{"formula": "La2Cu3Ga6(10-10) surface", "sg": "P-62m", "case": "19.7 Å thick film", "xc": "PBEsol", "remark": "doubtful: the cells may differ in a second way, such as a distortion that only some of them made, so their differences needn't come from the stated change", "work function [eV]": 3.62}
{"formula": "Pt3SeS5", "sg": "Cm", "xc": "r2SCAN+rVV10", "remark": "doubtful", "hole mass (harmonic mean over directions) [m_e]": 0.550}
{"formula": "La3PtTe2(100) surface", "sg": "I4/mmm", "case": "8.9 Å thick film", "xc": "TM", "remark": "doubtful: it includes the strain energy of another functional's geometry", "surface energy [J/m²]": 0.87}
{"formula": "WMo2ReSe8", "sg": "Pm", "xc": "r2SCAN+D3(BJ)", "volume [Å³ per atom]": 20.5}
{"formula": "CoPtNi3Al3", "sg": "P4mm", "xc": "r2SCAN+rVV10", "density of states within about 0.4 eV of the Fermi level [states/eV per atom]": 0.655}
{"formula": "Ni7LiCu4", "sg": "Pmm2", "xc": "r2SCAN", "net moment [μB per atom]": 0.31}
{"formula": "BaSr4Ca8", "sg": "C2/m", "xc": "HISS", "computed band gap [eV]": 0.00}
{"formula": "SrAu3Si2(100) surface", "sg": "C2/m", "case": "21.9 Å thick film", "xc": "PBEsol", "density of states within about 0.2 eV of the Fermi level [states/eV per atom]": 0.346}
{"formula": "SmCsSe2", "sg": "R-3m", "xc": "r2SCAN", "net moment [μB per atom]": 1.25}
{"formula": "CaHI", "case": "Sr substituting for Ca in a sheet, 25% Sr", "xc": "LDA", "electron affinity [eV]": 2.94}
{"formula": "Cd4HgO5", "sg": "I4/m", "case": "(001) surface, 4.7 Å film", "xc": "PBEsol", "density of states within about 0.2 eV of the Fermi level [states/eV per atom]": 0.205}
{"formula": "Co4Al3Ga5", "sg": "P-43m", "xc": "r2SCAN", "computed band gap [eV]": 0.00}
{"formula": "Sc6Zn5Sn(010) surface", "sg": "Cmmm", "case": "21.3 Å thick film", "xc": "mBEEF", "density of states within about 0.2 eV of the Fermi level [states/eV per atom]": 0.924}
{"formula": "HfZrN", "sg": "P3m1", "case": "fluorine-on-nitrogen substitution (F_N), substituted fraction x = 1/9", "xc": "mBEEF", "density of states within about 0.4 eV of the Fermi level [states/eV per atom]": 0.625}
{"formula": "ZrCu2Si2", "sg": "I4/mmm", "xc": "SevenNet-0 (machine-learned potential)", "lowest optical phonon at the zone centre (negative if imaginary) [cm⁻¹]": 112.6}
{"formula": "Na2CrF4(010) surface", "sg": "P21/c", "case": "14.0 Å thick film", "xc": "PBEsol", "computed band gap [eV]": 1.11}
{"formula": "Ti2AgAl3", "sg": "R-3m", "case": "neutral interstitial helium atom (He_i), 24-atom simulation cell", "xc": "r2SCAN", "remark": "doubtful", "net spin moment of the cell [μB]": 5.106, "largest spin moment on one atom [μB]": 0.845}
{"formula": "Sn2Pt2SSe7", "sg": "Cm", "case": "2D slab, 2 layers thick", "xc": "r2SCAN+rVV10", "computed band gap [eV]": 1.11}
{"formula": "Zr3GaN(110) surface", "sg": "Cmcm", "case": "12.9 Å thick film", "xc": "r2SCAN", "density of states within about 0.2 eV of the Fermi level [states/eV per atom]": 0.737}
{"formula": "GeS2", "sg": "P42/nmc", "case": "bismuth-on-germanium substitution (Bi_Ge), substituted fraction x = 1/8", "xc": "LDA", "remark": "doubtful: it includes the strain energy of another functional's geometry", "substitution energy [eV]": 1.50}
{"formula": "ordered Sn0.0625Si0.4375Ge0.5", "sg": "P-42m", "case": "neutral silicon vacancy (V_Si) (site 3 of 4), 32-atom simulation cell", "xc": "HSE06", "remark": "doubtful: the run may have ended in a false, metastable or unconverged electronic or spin state", "computed gap between filled and empty levels [eV]": 0.000}
{"formula": "In3Ga2AsSb4", "sg": "Cm", "xc": "r2SCAN+rVV10+SOC", "remark": "doubtful: it includes the strain energy of another functional's geometry", "energy of formation [eV per atom]": -0.22}
{"formula": "HfTiAu10Zn8", "sg": "I4/mmm", "xc": "PBEsol+DMFT", "largest lasting moment of a d shell in the paramagnet [μB]": 0.840, "largest instantaneous moment of a d shell [μB]": 1.779, "mass enhancement of the quasiparticles": 1.392}
{"formula": "Ga4AlN3P2", "sg": "C2", "xc": "r2SCAN", "computed smallest direct gap [eV]": 1.817}
{"formula": "CoPtCu4(10-10) surface", "sg": "P-3m1", "case": "9.0 Å thick film", "xc": "HSE06", "net moment [μB per atom]": 0.33}
{"formula": "KBaSb", "sg": "F-43m", "case": "(110) surface, 17.3 Å film", "xc": "HSE06", "surface energy [J/m²]": 0.35}
{"formula": "KNaSn2Cl6", "sg": "R3", "case": "neutral antisite potassium on the tin sublattice (K_Sn) (6-fold site), 30-atom simulation cell", "xc": "HSEsol", "remark": "doubtful", "net spin moment of the cell [μB]": 0.500, "largest spin moment on one atom [μB]": 0.174}
{"formula": "AlY", "sg": "Pm-3m", "case": "(110) surface, 15.1 Å film", "xc": "PBEsol", "work function [eV]": 3.43}
{"formula": "SrBiO3", "case": "film, in (11-20) orientation,, ≈12-Å-thick layer with the outermost O substituted by S, indices in the ordered crystal's lattice basis", "xc": "HSE06", "computed band gap [eV]": 1.84}
{"formula": "CaCuSb", "sg": "P63/mmc", "case": "selenium-on-antimony substitution (Se_Sb), substituted fraction x = 1/8", "xc": "PBEsol", "substitution energy [eV]": -0.21}
{"formula": "Mg2Si(100) surface", "sg": "P4/nmm", "case": "10.3 Å thick film", "xc": "r2SCAN+rVV10", "work function [eV]": 3.87}
{"formula": "BaAu2Si", "sg": "I41/amd", "xc": "PBEsol", "bulk modulus [GPa]": 67}